* silanol-terminated SiO₂ (α-cristobalite, (101) face) with 4.9 single ≡Si–OH sites per nm², O atom (bonded to C and Al) of intact adsorbed Al(OEt)3, θ = 0.61 nm⁻²: PBEsol ΔSCF on r2SCAN+rVV10 geometries (remark: its lab check passed, but had no case like this) O 1s core-level binding energy (CLBE, from the surface's pre-adsorption vacuum level, aligned to one measured peak) 536.67 eV, O 1s BE shift from the substrate signal -1.27 eV
* clean monoclinic HfO₂(1̄11) surface, surface O atom (bonded to 2 Hf, and to Nb of the adsorbate; 0.2 Å above the adsorbate-free surface's top heavy atom) beside reacted NbCl5 (split into Cl4Nb (on Hf and O) and Cl (on Hf)), θ = 0.76 nm⁻²: HSE06 ΔSCF on r2SCAN+rVV10 geometries (remark: its lab check passed, but had no case like this; other products may be lower) O 1s core-level binding energy (CLBE, from the surface's pre-adsorption vacuum level, aligned to one measured peak) 536.17 eV, O 1s BE shift from the substrate signal 0.68 eV